First-principles data

r2SCAN+D3(BJ) predicts that CuCdGe2As4 [I-4] (ε_biax = +2.4% in the (001) plane) (remark: doubtful: the average over energy may be far from the value at the Fermi level itself, and can even change the other way) has an average DOS within approximately ±0.2 eV of the Fermi level of 0.475 states/eV per atom.
PBEsol gives Cs3Rb3Bi2 [P3m1] (ε_biax = -1.6% in the (0001) plane) an average DOS within approximately ±0.2 eV of the Fermi level of 0.478 states/eV per atom, an E_strain of 2.237 meV atom⁻¹ and an average in-plane stress (tensile positive) of -0.422 GPa.
TASK gives Ta7Ni [Im-3m] an average DOS within approximately ±0.2 eV of the Fermi level of 0.917 states/eV per atom.
LDA gives Co5Ga3 [Cmmm] an average DOS within approximately ±0.2 eV of the Fermi level of 1.221 states/eV per atom, a spin polarization near the Fermi level of -51.17 % and a max. atomic spin moment ms of 1.402 Bohr magnetons.
LDA (VWN) gives Co3IrNi2 [P2/m] an average DOS within approximately ±0.2 eV of the Fermi level of 1.282 states/eV per atom, a spin polarization near the Fermi level of -50.45 % and a max. atomic spin moment ms of 1.642 Bohr magnetons.
r2SCAN gives Mo2As3 [C2/m] (+1.6% (001) biaxial strain, out-of-plane dimension fixed) an average DOS within approximately ±0.2 eV of the Fermi level of 0.393 states/eV per atom, an E_strain of 7.593 meV atom⁻¹ and an average in-plane stress (tensile positive) of 4.137 GPa.
WC predicts that TiNiFe2Ir2Al2 [P-4m2] (remark: not the ground state) has an average DOS within approximately ±0.2 eV of the Fermi level of 0.886 states/eV per atom, a spin polarization near the Fermi level of -41.21 % and a max. atomic spin moment ms of 1.188 Bohr magnetons.
r2SCAN predicts that Fe3Co4Ga [P4/mmm] has an average DOS within approximately ±0.2 eV of the Fermi level of 0.196 states/eV per atom, a spin polarization near the Fermi level of 63.55 % and a max. atomic spin moment ms of 3.005 Bohr magnetons.
r2SCAN gives Ni2Au [P-3m1] (in the unit cell of Rh2Au) an average DOS within approximately ±0.2 eV of the Fermi level of 1.000 states/eV per atom, a Fermi velocity averaged over the Fermi surface of 3.366 10⁵ m/s, a spin polarization near the Fermi level of -70.32 %, a Hill-averaged shear modulus GH of 27.40 GPa, an E_VRH of 73.24 GPa and an elastic constant C11 of 161.6 GPa.
HLE17 gives LaYNi4Ga2 [P-6m2] an average DOS within approximately ±0.2 eV of the Fermi level of 0.731 states/eV per atom.
PBEsol gives RhAgCu5Al [Pmm2] (+3.38% shear strain between [010] and [001]) an average DOS within approximately ±0.2 eV of the Fermi level of 0.403 states/eV per atom, an E_strain of 2.286 meV atom⁻¹ and a shearing stress (τ) of 1.699 GPa.
PBEsol gives anti-CdI2-type Ti2O an average DOS within approximately ±0.2 eV of the Fermi level of 0.363 states/eV per atom and a Fermi velocity averaged over the Fermi surface of 3.696 10⁵ m/s.
HLE17 gives PdCo3SiGe3 [Cm] an average DOS within approximately ±0.2 eV of the Fermi level of 0.580 states/eV per atom.
LDA gives TiPo [P63/mmc] an average DOS within approximately ±0.2 eV of the Fermi level of 0.881 states/eV per atom and a Fermi velocity averaged over the Fermi surface of 1.920 10⁵ m/s.
PBEsol predicts that Pb3Ge2Sn [I-4m2] has an average DOS within approximately ±0.2 eV of the Fermi level of 0.261 states/eV per atom, a Hill-averaged shear modulus GH of 12.25 GPa, an E_VRH of 33.33 GPa, an elastic constant C11 of 54.01 GPa, an elastic constant C12 of 32.29 GPa and an elastic constant C13 of 33.85 GPa.
r2SCAN predicts that Sc4CoCu2Ga [R-3m] (ε_biax = +2.4% in the (10-10) plane) has an average DOS within approximately ±0.2 eV of the Fermi level of 0.588 states/eV per atom, an E_strain of 9.881 meV atom⁻¹ and an average in-plane stress (tensile positive) of 3.797 GPa.
r2SCAN gives HfAg [P4/nmm] (under +0.75% shear between [100] and [001]) an average DOS within approximately ±0.2 eV of the Fermi level of 0.524 states/eV per atom, a Fermi velocity averaged over the Fermi surface of 4.779 10⁵ m/s, an E_strain of 0.263 meV atom⁻¹ and a shearing stress (τ) of 0.567 GPa.
r2SCAN predicts that A15 V3Ga has an average DOS within approximately ±0.2 eV of the Fermi level of 1.227 states/eV per atom and a spin polarization near the Fermi level of -29.69 %.
vdW-DF2 gives HfZrAl4 [F-43m] an average DOS within approximately ±0.2 eV of the Fermi level of 0.369 states/eV per atom.
LDA gives Nb5Ru [Cmmm] (+1.5% shear strain between [001] and [100]) an average DOS within approximately ±0.2 eV of the Fermi level of 0.768 states/eV per atom.
r2SCAN gives RuSn2 [I4/mcm] an average DOS within approximately ±0.2 eV of the Fermi level of 0.602 states/eV per atom.
MVS predicts that PtCoGeSi [P4mm] (in the unit cell of PtTiGeSi) (remark: doubtful) has an average DOS within approximately ±0.2 eV of the Fermi level of 0.651 states/eV per atom and a spin polarization near the Fermi level of -70.08 %.
r2SCAN gives Y2ZnIn [P4/mmm] an average DOS within approximately ±0.2 eV of the Fermi level of 0.643 states/eV per atom and a Fermi velocity averaged over the Fermi surface of 3.809 10⁵ m/s.
LAK predicts that W3CrB4 [Imm2] has an average DOS within approximately ±0.2 eV of the Fermi level of 0.374 states/eV per atom.